Calculated properties

tetragonal VNi$_{15}$Si$_4$ (P4/mmm) by PBE → heat of formation -0.41 eV per atom